DFT results

At the vdW-DF-cx level, In₂AlSc₃N₆ (space group C2/m) (remark: doubtful: it includes the strain energy of another functional's geometry) shows an E_form of -1.2 eV per atom.
At the PBE level, a (110)-oriented surface of antifluorite K₂O (space group Fm3̄m) (t_film = 11.2 Å) shows a conduction band minimum below the vacuum level of 1.4 eV.
At the PBE level, the (100) surface of Fe5Ni2 (space group C2/m) (8.2 Å film) shows a magnetic moment of 2.1 μB/atom.
At the LDA level, ZrO₂ (space group P4₂/nmc) shows an a-axis length of 3.543 Å, a unit-cell parameter c of 5.105 Å, a D_calc of 6.387 g/cc, a ⟨dNN⟩ of 2.053 Å and a smallest interatomic separation of 2.053 Å. In experiments on it, a = 5.11 Å (tetragonal, face-centred fluorite-type cell) and the density is 6.1 g/cm³ (tetragonal, theoretical density).
According to LDA, InAlS3 (space group P63/mmc) has an a-axis length of 3.909 Å and a unit-cell parameter c of 15.12 Å.
At the LDA level, the (001) surface of Mo (space group Im-3m) (6.3 Å film) shows a N(E) within ~0.2 eV of EF of 1.298 states/eV per atom.
At the LDA level, a (010)-oriented surface of ZrHfO₄ (space group P2₁/c) (t_film = 9.7 Å) shows a computed direct band gap of 3.931 eV.
At the PET-OMAD-S (machine-learned potential) level, a (010)-oriented surface of Ga₂In₃As₅ (space group Cm) (t_film = 8.5 Å) shows a surface energy σ of 0.5 J m⁻².
According to LDA, Ge₃Hf₂SiN₈ (space group C2) has a computed electronic band gap of 3.0 eV.
At the r2SCAN level, a neutral Te monovacancy (V_Te) (site 1 of 4) in ZrGeTe₄ (space group Cmc2₁) (36-atom simulation cell, with respect to the elemental phases) shows an E_f of 0.6 eV.
At the PET-MAD-S 1.6 (machine-learned potential) level, GeSiO₄ (space group P2₁) shows a volume per atom of 15 Å3/atom.
According to PBE, Al₄P₂NAs (space group Pm) has a volume per atom of 18 Å3/atom.